compound  space group  theory  r2SCAN Eg w/o SOC [eV]
Ba₂Si  Fm3̄m  r2SCAN  0.19
ilmenite-type MgNaCl₃  -  r2SCAN  6.21